Simulation summary

Ni1 Pt2 Ti1 [I-4m2] by DFT-PBEsol => DOS within ~0.2 eV of E_F 0.743 states/eV per atom, mean Fermi velocity ⟨v_F⟩ 2.508 10⁵ m/s, isotropically averaged Drude plasma energy 3.496 eV, bare in-plane plasma frequency ω_p,ab 3.021 eV, c-axis Drude plasma frequency 4.292 eV, ρ_0λ averaged over transport directions 15.71 10⁻¹⁶ Ω m²
CdI2-type zirconium(IV) telluride, +1.5% uniaxial strain along [1-100] by LDA (VWN) => DOS within ~0.2 eV of E_F 0.319 states/eV per atom, mean Fermi velocity ⟨v_F⟩ 4.208 10⁵ m/s
ordered Hf0.75Zr0.25C [Pmmm] by DFT (LDA) => DOS within ~0.2 eV of E_F 0.137 states/eV per atom
Au3 Pt1 [C2/m], -2.4% biaxial strain in the (001) plane by DFT-PBEsol => DOS within ~0.2 eV of E_F 0.379 states/eV per atom, mean Fermi velocity ⟨v_F⟩ 8.194 10⁵ m/s, strain energy E_s 7.121 meV per atom, mean in-plane normal stress in the tension-positive convention -3.054 GPa
ordered In0.5Ga0.5Sn [P4/mmm] by DFT-PBEsol => DOS within ~0.2 eV of E_F 0.455 states/eV per atom, mean Fermi velocity ⟨v_F⟩ 12.03 10⁵ m/s, isotropically averaged Drude plasma energy 9.838 eV, bare in-plane plasma frequency ω_p,ab 9.997 eV, c-axis Drude plasma frequency 9.513 eV, ρ_0λ averaged over transport directions 7.339 10⁻¹⁶ Ω m²
Co1 Cu1 Hf2 [Fm-3m] by HLE17 => DOS within ~0.2 eV of E_F 0.978 states/eV per atom, mean Fermi velocity ⟨v_F⟩ 2.876 10⁵ m/s
Al2 Au1 Zn3 [R-3m] by DFT-PBEsol => DOS within ~0.2 eV of E_F 0.339 states/eV per atom, isotropically averaged Drude plasma energy 8.890 eV, bare in-plane plasma frequency ω_p,ab 8.650 eV, c-axis Drude plasma frequency 9.352 eV, ρ_0λ averaged over transport directions 7.681 10⁻¹⁶ Ω m², product of resistivity and electron mean free path in the ab plane 8.270 10⁻¹⁶ Ω m²
Ge4 Ir1 Ru1 [P4/mmm] by MS0 => DOS within ~0.2 eV of E_F 0.657 states/eV per atom